DFT results

HSE06 gives Os on Zr's site in monoclinic ZrO2 (P21/c) (net spin 2 μB at charge 0 and 1 μB at charge -1) a configuration coordinate displacement ΔQ for the 0/-1 transition of 1.48 amu^½ Å and a maximum atomic displacement between charge states 0 and -1 of 0.15 Å.
HISS gives Sn on Si's site in β-Si3N4 (P63/m) (net spin 1 μB at charge -1 and 0 μB at charge -2) (remark: one charge is never the lowest (negative U); it has rearranged away from the named sites) a configuration coordinate displacement ΔQ for the -1/-2 transition of 15.48 amu^½ Å and a maximum atomic displacement between charge states -1 and -2 of 1.38 Å.
HISS gives nitrogen at an interstitial site in β-Ga<sub>2</sub>O<sub>3</sub> (net magnetization 1 μB (q = +2), 2 μB (q = +1), metastable geometry for q = +2) a configuration coordinate displacement ΔQ for the +2/+1 transition of 5.64 amu^½ Å and a maximum atomic displacement between charge states +2 and +1 of 0.59 Å.
HSE06 predicts that interstitial H near the interface of HfO2 on Si(001) (0.3 Å into the Si from interface 1, the upper (001) face of Si against HfO2, bonded to 1 O at charge +1, bonded to 2 Hf at charge -1) (remark: one site in one model; one charge is only metastable; its depth differs with its charge; this method missed its lab check; includes rebonding) has a configuration coordinate displacement ΔQ for the +1/-1 transition of 12.4 amu^½ Å.
DD-r2SCAN predicts that a substitutional sulfur impurity at the silicon site in 4H-SiC (P6<sub>3</sub>mc) (quasi-cubic (k) Si site, total magnetic moment 0 μB for q = 0 and 1 μB for q = -1, metastable configuration for q = 0) has a configuration coordinate displacement ΔQ for the 0/-1 transition of 0.87 amu^½ Å and a maximum atomic displacement between charge states 0 and -1 of 0.12 Å.
HISS predicts that a substitutional bromine impurity at the oxygen site in α-Al<sub>2</sub>O<sub>3</sub> (R-3c) (net spin moment: 0 μB for charge +1, 1 μB for charge 0) (remark: one charge is never the lowest (negative U)) has a configuration coordinate displacement ΔQ for the +1/0 transition of 6.13 amu^½ Å and a maximum atomic displacement between charge states +1 and 0 of 0.95 Å.
HSE06 predicts that a substitutional tin impurity at the hafnium site in m-HfO<sub>2</sub> (net spin moment: 0 μB for charge 0, 1 μB for charge -1) (remark: one charge is never the lowest (negative U)) has a configuration coordinate displacement ΔQ for the 0/-1 transition of 2.03 amu^½ Å and a maximum atomic displacement between charge states 0 and -1 of 0.19 Å.
DD-r2SCAN gives a substitutional palladium impurity at the silicon site in alpha-quartz SiO<sub>2</sub> (P3<sub>2</sub>21) (net magnetization 2 μB (q = 0), 1 μB (q = -1), metastable geometry for q = 0) (remark: a lower state was found) a configuration coordinate displacement ΔQ for the 0/-1 transition of 3.69 amu^½ Å and a maximum atomic displacement between charge states 0 and -1 of 0.30 Å.
DD-r2SCAN gives an oxygen–zinc divacancy in InGaZnO<sub>4</sub> (P2/m) (ordered-cation cell, O site, neighbours 2 Ga + 2 Zn, d<sub>avg</sub> = 1.99 Å, M = 0 μB (q = +2), M = 1 μB (q = +1), metastable at q = +1) (remark: one charge is never the lowest (negative U)) a configuration coordinate displacement ΔQ for the +2/+1 transition of 4.27 amu^½ Å and a maximum atomic displacement between charge states +2 and +1 of 0.33 Å.
HSE06 gives a substitutional bismuth impurity at the indium site in bixbyite In<sub>2</sub>O<sub>3</sub> (Ia-3) (6-coordinate In site, mean In–O bond length 2.19 Å, spin-only moments 1 μB (charge +1) and 0 μB (charge 0)) a configuration coordinate displacement ΔQ for the +1/0 transition of 1.41 amu^½ Å and a maximum atomic displacement between charge states +1 and 0 of 0.11 Å.
DD-r2SCAN gives interstitial Mn in diamond cubic Si (Fd-3m) (net spin 5 μB at charge +2 and 4 μB at charge +1) a configuration coordinate displacement ΔQ for the +2/+1 transition of 0.92 amu^½ Å and a maximum atomic displacement between charge states +2 and +1 of 0.07 Å.
HISS gives Nb on Ga's site in wurtzite GaN (P63mc) (net spin 1 μB at charge +1 and 2 μB at charge 0) a configuration coordinate displacement ΔQ for the +1/0 transition of 1.24 amu^½ Å and a maximum atomic displacement between charge states +1 and 0 of 0.11 Å.
HSE06 predicts that an O vacancy near the interface of amorphous HfO2 on amorphous InGaZnO4 (0.8 Å into the amorphous HfO2 from interface 1, at a site bonded to 1 Ga + 2 Hf + 1 Zn) (remark: one site in one model; one charge is only metastable; a nearby site is lower; a lower state of another sort isn't counted; includes a wider rearrangement of the stack; not converged with the cell's size; a lower structure may be missing; this method missed its lab check; includes rebonding) has a configuration coordinate displacement ΔQ for the +2/0 transition of 29.7 amu^½ Å.
HSE06 predicts that an O vacancy near the interface of HfO<sub>2</sub>/SiO<sub>2</sub> on the (001) surface of Si (0.1 Å into the amorphous HfO2 from interface 2, the first interface of SiO2 with HfO2, at a site bonded to 2 Hf + 1 Si) (remark: one site in one model; the glass itself may hold the carrier; a nearby site is lower; a lower state of another sort isn't counted; the defect moves or rebonds away from this site; includes a wider rearrangement of the stack; not converged with the cell's size; a lower structure may be missing; this method missed its lab check; includes rebonding) has a configuration coordinate displacement ΔQ for the +2/0 transition of 27.1 amu^½ Å.
DD-r2SCAN predicts that Cd on Al's site in wurtzite AlN (P63mc) (net spin 1 μB at charge 0 and 0 μB at charge -1) has a configuration coordinate displacement ΔQ for the 0/-1 transition of 1.52 amu^½ Å and a maximum atomic displacement between charge states 0 and -1 of 0.12 Å.
r2SCAN predicts that Ga on Hf's site in HfZrO4 (Pc) (net spin 2 μB at charge +1 and 1 μB at charge 0, in a metastable form at charge +1) (remark: the same atoms are lower as another defect; one charge would lose its carrier to a band) has a configuration coordinate displacement ΔQ for the +1/0 transition of 2.04 amu^½ Å and a maximum atomic displacement between charge states +1 and 0 of 0.09 Å.
HSE06 predicts that Se on Ge's site in diamond-cubic Ge (Fd-3m) (net spin 1 μB at charge +1 and 0 μB at charge 0) has a configuration coordinate displacement ΔQ for the +1/0 transition of 0.48 amu^½ Å and a maximum atomic displacement between charge states +1 and 0 of 0.01 Å.
HSE06 predicts that a near-interface Ge dangling bond backed by three O, GeO<sub>2</sub> on Ge(001) (3.6 Å from interface 2 on the amorphous GeO<sub>2</sub> side) (remark: one site in one model; not converged with the cell's size; this method missed its lab check; includes rebonding) has a configuration coordinate displacement ΔQ for the +1/0 transition of 18.2 amu^½ Å.
HSE06 gives interstitial hydrogen near the Si<sub>3</sub>N<sub>4</sub>/Si(001) heterointerface (0.5 Å into Si from interface 1, 1 N bond(s) at q = +1, 1 Si bond(s) at q = -1) (remark: one site in one model; a metastable level; the H stays a proton, with its electrons on the stack's own atoms; its depth differs with its charge; this method missed its lab check; includes rebonding) a configuration coordinate displacement ΔQ for the 0/-1 transition of 9.0 amu^½ Å.